Compound & Symmetry & System & Theory & Energy of cleavage [J/m^2] \\
\hline
trigonal scandium gallium sulfide (ScGaS3) & P3m1, no. 156 & free-standing 2D crystal, 1-layer-thick film & PET-OMAD-S+D3(BJ) (machine-learned potential) & 0.67 \\